First-principles data

Within GGA-PBEsol, a single F adatom on Al(111) (remark: the same calculation in r2SCAN+rVV10 missed its lab check on barriers) is found to have a hopping diffusion barrier in the easiest direction of 0.182 eV.
gaseous TiF(NMe2) (name: (dimethylamido)fluorotitanium) was studied in r²SCAN-D4//ωB97X-D3(BJ) (remark: the singlet is spin-contaminated, so the true gap is probably about twice this), where its electronic energy of the singlet relative to the triplet equals 0.39 eV.
The 11 non-hydroxyl O atoms (those within 4 Å of the defect) at interstitial H (charge -1; as a hydroxyl; nearest metals Zn at 2.6 Å, Zn at 2.7 Å, In at 2.7 Å, In at 2.9 Å and Zn at 3.4 Å) in InGaZnO4 in the amorphous phase was studied in r²SCAN (remark: not checked against measurements; a learned potential made the glass; it may ionize in a larger cell; metals trap two of the electrons, and in HSE06 such forms are almost never as stable as charge +1; without the cell's charged background, about 0.2 eV higher per unit of positive charge), where its mean initial-state O 1s binding-energy shift (relative to the same atoms without the defect) equals -0.04 eV.
Within GGA-PBEsol, polar orthorhombic (Pca21) ZrO2 with Ga on 3.12% of the cation sites and Ta on 3.12% of the cation sites (stress-free, one quasi-random Zr30GaTaO64 cell, uniform polarization reversal through the tetragonal structure) (remark: not checked against measurements) is found to have a switching barrier of 30.2 meV per formula unit, an energy of the reversed state relative to the start, with the dopants left in place of 0.3 meV per formula unit and a spontaneous polarization (half the charge switched along c) of 52.1 μC/cm².
the aqueous cleavage of the Si-O bond of SiH3-OH by F⁻ (3 further explicit waters, etchant at 1 mol/L, associative path) was studied in ωB97M-V/C-PCM//B3LYP-D4 (remark: this method missed its lab check; rough, as its top isn't a saddle), where its Gibbs energy barrier at 25 °C (largest rise from the reactants or any minimum reached first) equals 84.5 kJ/mol and its log10 of the Eyring rate per bond in s⁻¹ (25 °C, 1 mol/L of etchant) equals -2.0.
Within rev-vdW-DF2//r²SCAN+rVV10, the reaction Cl* + H* → HCl(g) (recombinative desorption; both atoms leave one Si atom) with both atoms from the first of two neighbouring top atoms that aren't dimerised (SiH-Cl and SiH-H) on Si(001)-2×1:H (otherwise fully H-covered) at −1.5% in-plane strain (surface cell area 2.29 nm²) (remark: r2SCAN+rVV10 missed its lab check on barriers) is found to have an activation barrier of 2.38 eV and a reverse barrier (from the adsorbed products) of 0.47 eV.
Within transition-state theory on optB88-vdW//r²SCAN+rVV10, the reaction O-[C3H9Si]* + HfCl4 → O-HfCl3* + [C3H9Si]Cl at a full inhibitor layer of (dimethylamino)trimethylsilane (bound by SiMe3(NMe2) + H* → SiC3H9* + C2H7N; 2.0 per nm²) on β-Si3N4(0001) with 6.0 OH and 6.0 NH per nm² (1.50 nm² cell, gas at 10 Pa) (remark: not checked against measurements; the slab has a lower form; with estimated vibrations) is found to have a log10 of the rate constant of the reaction from the adsorbed state in s⁻¹ (250 °C) of -6.7.
Ti(NH2)Br(a) → Ti(NH)Br(a) + H(a) on TiN(100)-N/Ti was studied in rev-vdW-DF2 (remark: this method puts whole depositions too far uphill), where its reaction energy (each species adsorbed separately) equals 0.67 eV.
Within r²SCAN, the CsCl-type RuSi(110) / Ta-terminated rock-salt TaN(111) (7 atomic planes) / CsCl-type RuSi(110) junction (bottom-up layer order, 8:11:8 surface meshes in the common cell, largest strain 3.6%, in-plane misorientation of close-packed rows 8° between layers 1 and 2 and 8° between layers 2 and 3) (remark: an idealized interface) is found to have a net Bader charge per area of the lower RuSi of -4.9 e/nm², a net Bader charge per area of the TaN of 9.8 e/nm² and a net Bader charge per area of the upper RuSi of -4.9 e/nm².
Within HSE, an adatom of W on free-standing monolayer h-BN is found to have a most stable charge with Fermi level in mid gap of 0.00 e, a highest stable charge of 1 e and a lowest stable charge of -1 e.
Within ωB97X-D3(BJ), gaseous Si(OH)2(OMe)2⁺ (doublet, cation of: dihydroxydimethoxysilane) is found to have a zero-point energy of 3.035 eV.
gaseous SiF3Cl (name: chlorotrifluorosilane) was studied in CCSD(T)//ωB97X-D3(BJ), where its vertical ionization energy equals 13.35 eV, its adiabatic ionization energy equals 12.62 eV and its adiabatic electron affinity equals -0.01 eV.
Within RPA@PBEsol//r²SCAN+rVV10, HfCl4 adsorbed on fluorinated bixbyite Y2O3(111) with 3.1 bridging F per nm² (non-dissociative adsorption, θ = 0.52 nm⁻²) (remark: not checked against measurements; partly dissociated, with a bond stretched by over 18%) is found to have an adsorption energy (negative if bound) of -2.94 eV.
Within LDA, tetragonal (P42/nmc) Hf0.5Zr0.5O2 with P on 12.5% of the cation sites and compensating vacancies on 3.12% of the cation sites (stress-free, one quasi-random Zr14Hf13P4O64 cell) (remark: not checked against measurements; the tetragonal cell is distorted, and is tetragonal only on average) is found to have a calculated band gap (counting any defect levels) of 3.9 eV.
Within r²SCAN+rVV10, Mg adatom on free-standing graphene with a divacancy having 4 edge C atoms substituted by O (at the transition state for crossing the sheet) (remark: the top is a crossing of two electronic states) is found to have a distance from the sheet's mid-plane of 0.59 Å, a Bader charge of Mg of 1.78 e, a Hirshfeld moment of Mg of 0.00 μB, a net spin moment of 0 μB, a shortest Mg-O distance of 1.96 Å and a deformation energy of the sheet of 0.64 eV.
the gas-phase dissociative electron attachment e⁻ + NiCl2(NHMe2) → NiCl2⁻ + HNMe2 was studied in r²SCAN-D4//ωB97X-D3(BJ) (remark: not checked against measurements), where its thermochemical threshold energy at 0 K equals -1.21 eV.